First-principles data

formula & symmetry & method & remark & highest-frequency Γ mode without LO–TO splitting [cm-1] \\
\hline
AgPt₇ & R3̄m & SevenNet-l3i5 (machine-learned potential) & without LO-TO splitting & 178 \\